Calculations on S substituting for P in Y2PCl3 (P4/mmm) (1 in 4) with DFT (r2SCAN) yield an average DOS within approximately ±0.4 eV of the Fermi level of 0.091 states/eV per atom.
With DFT-PBE, we obtain for a neutral missing O atom (v_{O}) in ZrSiO (#129) (24-atom host supercell) an average DOS within approximately ±0.4 eV of the Fermi level of 0.236 states/eV per atom.
With r²SCAN+D3(BJ), we obtain for In4N2PSb (#1) an average DOS within approximately ±0.4 eV of the Fermi level of 0.174 states/eV per atom.
Calculations on ordered ZrSi0.5Ge0.5 (#31) with WC yield an average DOS within approximately ±0.4 eV of the Fermi level of 0.300 states/eV per atom.
Calculations on a neutral missing S atom (v_{S}) (next to 3 Cu and 1 Ga) in CuGaS2 (copper gallium disulfide) (#156) (36-atom supercell at -4.5% (0001) epitaxial strain) with WC (remark: doubtful: the average over energy may be far from the value at the Fermi level itself, and can even change the other way) yield an average DOS within approximately ±0.4 eV of the Fermi level of 0.116 states/eV per atom.
Calculations on spinel LiTi2O4 (Fd-3m) with AM05 yield an average DOS within approximately ±0.4 eV of the Fermi level of 0.335 states/eV per atom.
Calculations on Y incorporated on the Ba sublattice (Y_{Ba}) (next to 6 Al, 7 Ba, 2 Bi and 1 In) in Ba10InAl10Bi (#25) (doped with 10% yttrium) with DFT-PBE yield an average DOS within approximately ±0.4 eV of the Fermi level of 0.560 states/eV per atom.
Calculations on a neutral missing Sb atom (v_{Sb}) in CuPt-type GaAs0.5Sb0.5 (52-atom host supercell) with DFT-PBE yield an average DOS within approximately ±0.4 eV of the Fermi level of 0.111 states/eV per atom.
Calculations on ordered NbAs0.5P0.5 (#44) with DFT-PBEsol yield an average DOS within approximately ±0.4 eV of the Fermi level of 0.270 states/eV per atom.
With DFT-PBE, we obtain for ordered Hf0.5Zr0.5SnSe4 (#12) an average DOS within approximately ±0.4 eV of the Fermi level of 0.269 states/eV per atom and a ΔE_mix vs. Imma ZrSnSe4 and Imma HfSnSe4 of 0.111 meV per atom.
Calculations on Ge incorporated on the Si sublattice (Ge_{Si}) (next to 3 Co, 1 Ni and 6 Si) in CoNi2Si6 (#164) (sublattice concentration 1/24) with DFT-PBEsol yield an average DOS within approximately ±0.4 eV of the Fermi level of 0.217 states/eV per atom.
Calculations on HfZrTiN3 (#156) with DFT-PBEsol yield an average DOS within approximately ±0.4 eV of the Fermi level of 0.336 states/eV per atom.
Calculations on N incorporated on the O sublattice (N_{O}) in alpha-stannous oxide (doped with 5% nitrogen) with DFT (LDA) yield an average DOS within approximately ±0.4 eV of the Fermi level of 0.089 states/eV per atom.
Calculations on Cl incorporated on the C sublattice (Cl_{C}) (site 1 of 3) in Hf6C5 (#12) (doped with 20% chlorine) with DFT-PBEsol yield an average DOS within approximately ±0.4 eV of the Fermi level of 0.334 states/eV per atom.
Calculations on a neutral C interstitial defect (C_{i}) in D88 pentavanadium trisilicide (32-atom host supercell) with DFT (r2SCAN) (remark: doubtful: a missing or small moment may come from starting with too little spin, or none) yield an average DOS within approximately ±0.4 eV of the Fermi level of 0.734 states/eV per atom.
Calculations on a neutral Cu antisite on the Pt site (Cu_{Pt}) in CoPtCu6 (#123) (32-atom host supercell) with DFT-PBE (remark: doubtful) yield an average DOS within approximately ±0.4 eV of the Fermi level of 0.696 states/eV per atom and a spin polarization ratio near the Fermi energy of -54.23 %.
With DFT-PBEsol, we obtain for Hf3C2N (#12) an average DOS within approximately ±0.4 eV of the Fermi level of 0.191 states/eV per atom.
Calculations on Ba2PdO3 (#71) with DFT (r2SCAN) yield an average DOS within approximately ±0.4 eV of the Fermi level of 0.095 states/eV per atom.
With DFT (r2SCAN), we obtain for ordered TiPt3Si3.5Ge0.5 (#8) (middle dopant–dopant configuration) an average DOS within approximately ±0.4 eV of the Fermi level of 0.439 states/eV per atom and a pair association energy (negative favors association) of 0.093 eV.
With DFT-PBEsol, we obtain for Rh2CoNiTiAl3 (Amm2) an average DOS within approximately ±0.4 eV of the Fermi level of 0.605 states/eV per atom.
With DFT (r2SCAN), we obtain for a neutral C interstitial defect (C_{i}) in TaMoN2 (#164) (32-atom host supercell) an average DOS within approximately ±0.4 eV of the Fermi level of 0.394 states/eV per atom.
With DFT-PBE, we obtain for a neutral missing Mg atom (v_{Mg}) in MgScB4 (#47) (24-atom host supercell) an average DOS within approximately ±0.4 eV of the Fermi level of 0.208 states/eV per atom.
Calculations on Sn incorporated on the As sublattice (Sn_{As}) (site 2 of 2) in TiAs (titanium arsenide) (#194) (sublattice concentration 1/16) with DFT-PBE yield an average DOS within approximately ±0.4 eV of the Fermi level of 0.565 states/eV per atom.
Calculations on Al incorporated on the Ni sublattice (Al_{Ni}) in YNi2Si2 (#139) (sublattice concentration 1/10) with DFT-PBEsol yield an average DOS within approximately ±0.4 eV of the Fermi level of 0.527 states/eV per atom.
With DFT (r2SCAN), we obtain for B incorporated on the Si sublattice (B_{Si}) (site 1 of 5) in CSi5 (#187) (doped with 3.33% boron) an average DOS within approximately ±0.4 eV of the Fermi level of 0.086 states/eV per atom.
With rSCAN, we obtain for a neutral H interstitial in HfZrCrN3 (P3m1) (24-atom cell) an average DOS within approximately ±0.4 eV of the Fermi level of 0.283 states/eV per atom, a spin polarization ratio near the Fermi energy of -11.47 %, a cell spin magnetic moment of 8.627 Bohr magnetons and a maximum atom-resolved spin moment of 2.419 Bohr magnetons.
Calculations on Ta3ZrNb2N3 (Cm) with TPSS yield an average DOS within approximately ±0.4 eV of the Fermi level of 0.338 states/eV per atom.
Calculations on rocksalt scandium arsenide (#225) with DFT (LDA) yield an average DOS within approximately ±0.4 eV of the Fermi level of 0.159 states/eV per atom.
Calculations on a neutral Ti self-interstitial (Ti_{i}) in tau-boride Ti3Co20B6 (29-atom host supercell) with DFT-PBE yield an average DOS within approximately ±0.4 eV of the Fermi level of 0.962 states/eV per atom, a spin polarization ratio near the Fermi energy of -40.40 %, a cell spin magnetic moment of 13.43 Bohr magnetons and a maximum atom-resolved spin moment of 1.045 Bohr magnetons.
Calculations on Cd incorporated on the Ti sublattice (Cd_{Ti}) in α-titanium(III) chloride (doped with 12.5% cadmium) with r²SCAN+D3(BJ) (remark: doubtful: the average over energy may be far from the value at the Fermi level itself, and can even change the other way) yield an average DOS within approximately ±0.4 eV of the Fermi level of 0.305 states/eV per atom and a spin polarization ratio near the Fermi energy of 98.94 %.
With DFT (r2SCAN), we obtain for LaSb2As3 (#38) ((10-10) biaxial strain ε∥ = +1.5%, ordered-cell indexing) an average DOS within approximately ±0.4 eV of the Fermi level of 0.346 states/eV per atom.
With DFT-PBE, we obtain for Zn substituting for Pt (6-fold site) in BaPt5 (P6/mmm) (6.67% Zn) (remark: doubtful: the average over energy may be far from the value at the Fermi level itself, and can even change the other way) an average DOS within approximately ±0.4 eV of the Fermi level of 0.687 states/eV per atom.